Calculations on Li2ZnGeTe4 in I-4, No. 82 with r2SCAN+SOC yield an enthalpy of formation of -0.6 eV/atom.
Calculations on Ca4SnAs in P4/mmm, No. 123 with HSE06 hybrid DFT (remark: doubtful: it includes the strain energy of another functional's geometry) yield an enthalpy of formation of -0.8 eV/atom.
With MACE-MPA-0 (machine-learned potential), we obtain for Lu2TeH4 in R-3m, No. 166 an enthalpy of formation of -0.8 eV/atom.
Calculations on RbCsSc2S4 in P-6m2 with PET-OMAD-S (machine-learned potential) yield an enthalpy of formation of -1.8 eV/atom.
Calculations on Cs2SrCaH6 in Fm-3m with PET-MAD-S 1.6 (machine-learned potential) yield an enthalpy of formation of -0.5 eV/atom.
Calculations on Sr2PdPtSn6 in Amm2, No. 38 with PET-MAD-S 1.6 (machine-learned potential) yield an enthalpy of formation of -0.6 eV/atom.
With PET-OMat-S (machine-learned potential), we obtain for Ba2CuAu in R3m, No. 160 an enthalpy of formation of -0.4 eV/atom.
Calculations on LaYIn2S6 in Pmn21, No. 31 with optB88-vdW (remark: doubtful: it includes the strain energy of another functional's geometry) yield an enthalpy of formation of -1.5 eV/atom.
Calculations on V4SiC2S in P-6m2, No. 187 with HSE06 hybrid DFT yield an enthalpy of formation of -0.7 eV/atom.
Calculations on Hf2ZrN2 in R3m, No. 160 with PET-MAD-S 1.6 (machine-learned potential) yield an enthalpy of formation of -1.6 eV/atom.
With r2SCAN+D3(BJ)-ATM, we obtain for CaPt3B in P4mm an enthalpy of formation of -0.8 eV/atom.
With HSE06 hybrid DFT, we obtain for PbSbTe3 in P21/m, No. 11 (remark: doubtful: it includes the strain energy of another functional's geometry) an enthalpy of formation of -0.2 eV/atom.